Calculated properties

dissociative electron ionisation of an isolated WOCl molecule into WCl⁺, atomic oxygen and 2 outgoing electrons / PBE0-D3(BJ)//ωB97X-D3(BJ) (remark: not checked against measurements) / 0 K thermochemical threshold energy: 15.31 eV
bare Ru(0001), reaction C2F3O2* → C2F3O* + O* at a full inhibitor layer of CF3COOH (bound by CF3COOH → C2O2F3* + ½ H2; 6.3 per nm²), 1.57 nm² cell / r²SCAN+rVV10 / partial charge of the reacting Ru atom at the transition state from Bader analysis: 0.25 e / partial charge of the reacting C atom at the transition state from Bader analysis: 0.94 e / partial charge of the reacting O atom at the transition state from Bader analysis: -0.86 e
Rh_1 on Cu(100), unreacted with the surface / RPBE (remark: the same calculation in r2SCAN+rVV10 missed its lab check) / −E_ads, relative to the free atom (positive for stable adsorption): 3.55 eV
model SiOCH: methylated a-SiO2, 2.8 Si-CH3 nm⁻², 1.4 OH nm⁻², bis(ethylcyclopentadienyl)ruthenium adsorbed on a full inhibitor layer of butyltrihydroxysilane (bound by Si(nBu)(OH)3 → SiC4H11O3* + H*; 2.8 per nm²), less one molecule per cell,, 1.45 nm² cell / transition-state theory on optB88-vdW//r²SCAN+rVV10 (remark: not checked against measurements; one patch of a glass that a learned potential made; the slab may have a lower form; with estimated vibrations) / Arrhenius activation energy Ea,des for desorption of the intact molecule, T = 250 °C: 1.08 eV / log10 of the rate coefficient for molecular desorption in s⁻¹ at 150 °C: 5.4 / log10 of the rate coefficient for molecular desorption in s⁻¹ at 250 °C: 7.9 / log10 of the rate coefficient for molecular desorption in s⁻¹ at 350 °C: 9.5
a-In–Ga–Zn–O with cation ratio In:Ga:Zn = 1:4:1, Ga atom (neighbours O at 1.81, 1.83, 1.83 and 1.86 Å; nearest metal Zn at 3.07 Å; 4.37 Å from the defect) at an O vacancy (charge +1; the missing O was bonded to 2 Ga and 1 Zn; nearest metals Zn at 1.8 Å, Ga at 1.8 Å, Ga at 2.3 Å, Zn at 3.5 Å and In at 3.6 Å) / r2SCAN (remark: not checked against measurements; a learned potential made the glass; this method's Ga and In couplings were 30 to 70% too small in two measured radicals; the isotropic part lacks core polarization; this form is never the stable one in HSE06) / Ga-69 isotropic HFCC: 59.7 MHz / gallium-69 principal hyperfine value of least magnitude: 56.7 MHz / ⁶⁹Ga hyperfine coupling Ayy (intermediate-magnitude principal value): 57.0 MHz / gallium-69 principal hyperfine parameter A of largest magnitude: 65.2 MHz
hydrogenated amorphous silicon carbide (SiC:H) with 42% H (modelled as Si40C44H60), one CO molecule, at one cell's bottleneck, in a ring of 12 Si and 12 C atoms, centred 1.31 Å from the nearest atom of the undisturbed glass, closest contact C to H 2.06 Å / r²SCAN on r²SCAN+rVV10 geometries (remark: not checked against measurements; the glass is a bond-switching model; for the intact gas, which may also react with the glass) / gas permeation barrier, taken as the maximum insertion energy along the easiest path through the glass with respect to the free gas: 2.17 eV / overall diffusion barrier along the optimal minimum-energy path (MEP) through the glass, referenced to the lowest-energy site: 1.62 eV
gas-phase reaction Ti(OH)(OMe)3 → Ti(OMe)3 + OH / a collision-limit estimate on ωB97M-V//PBE0-D3(BJ) (remark: not checked against measurements) / upper bound on log10(k∞/s⁻¹) at 200 °C: -27.6 / upper bound on log10(k∞/s⁻¹) at 300 °C: -19.4 / upper bound on log10(k∞/s⁻¹) at 400 °C: -13.7
sixfold-coordinated site on the α-AlF3 (01-12) surface, ligand transfer F* + BCl3 → Cl* + BFCl2, which hands Cl to a top Al atom (originally bonded to 6 F; already with 2 Cl in place of as many F), 1.92 nm² cell / HSE06-D3(BJ)//r²SCAN+rVV10 (remark: r2SCAN+rVV10 missed its lab check on barriers; a higher saddle may lie on the way; the barrier may be largely the molecule's release from another site) / activation barrier relative to the adsorbed state: 2.71 eV / ETS − E_separated reactants: 1.68 eV / transition-state energy relative to the adsorbed products: 0.14 eV
polar orthorhombic (Pca21) HfO2 with Ti on 6.25% of the cation sites, (001) film at -3% biaxial strain, one quasi-random Hf30Ti2O64 cell, single domain, axis 1 the long one and 3 along the polarization as counted from fluorite / r²SCAN+rVV10 (remark: not checked against measurements) / clamped-film piezoelectric coefficient d33,f along the film normal: -0.83 pm/V
reaction in which H2O2 in water oxidizes the gallium–phosphorus bond of the GaP model cluster GaCl2(H2O)-PH2, 3 further explicit waters, etchant at 1 mol/L, multistep oxidation / r²SCAN-D4/SMD//B3LYP-D4 (remark: this method missed its lab check; B3LYP-D4 and ωB97M-V disagree, so the saddle may be misplaced; the metal has fewer neighbors than in many solids, so may react far more easily than its film; the metal may hold too few waters; ωB97M-V's barriers on metals are below measured ones) / Gibbs energy of activation at 25 °C taken as the largest increase from the reactants or any preceding minimum: 45.2 kJ/mol / log10 k (Eyring, per bond, k in s⁻¹, 25 °C, 1 M etchant): 4.9
HCN(a) → CN(a) + H(a) on CoSi2(110)-Co/Si / harmonic transition-state theory on optB88-vdW//rev-vdW-DF2 (remark: the same calculation in rev-vdW-DF2 missed its lab check on barriers) / log10 of the rate constant of the forward reaction in s⁻¹ at 200 °C: 4.8 / log10 of the rate constant of the forward reaction in s⁻¹ at 300 °C: 6.2 / log10 of the rate constant of the forward reaction in s⁻¹ at 400 °C: 7.3 / log10 of the reverse reaction rate per site in s⁻¹ at unit coverages and 300 °C: 8.3 / log10 of the fraction of gas-phase collisions with the surface that lead to reaction at 300 °C: -0.1
clean cobalt (0001) surface, ordered monolayer of the carboxylic acid C7H6O2 (R-COOH → RCOO* + ½ H2, R = phenyl), 4.76 molecules per nm², 2 per cell / rev-vdW-DF2 (remark: this kind of calculation missed its lab check; such changes were mostly too negative) / work-function modification Δϕ due to the coating: -1.79 eV